CuAu-ordered GaAs0.5P0.5
functional: DFT-LDA
energy of mixing from GaAs and GaP in the F-43m structure: 8.209 meV/atom